First-principles data

Calculations on silver lead chloride (AgPbCl3) (space group Cm) with r2SCAN shifted to the HSE06 gap + spin-orbit coupling yield a refractive index for 589 nm light polarised parallel to the a-axis of 2.13, a refractive index at 589 nm for light polarized along b of 2.22 and a refractive index at 589 nm normal to the ab plane of 2.24. With r2SCAN+U shifted to the HSE06 gap, we obtain for Ni(SO4)2 (space group R3) a n(E ⊥ c) at 589 nm of 1.95 and a refractive index along the c axis at 589 nm of 1.83. Calculations on C12H14CoF2N2O8 (space group C2/m) with r2SCAN+rVV10 shifted to the HSE06 gap yield a refractive index at 589 nm for light polarized along b of 1.49, a refractive index for 589 nm light polarised at an angle of 27° to the a-axis of 1.78 and a n (λ = 589 nm, E at 54° to c) of 1.81. With r2SCAN shifted to the HSE06 gap, we obtain for BaGaPO (space group P3m1) a n(E ⊥ c) at 589 nm of 3.07 and a refractive index along the c axis at 589 nm of 2.31.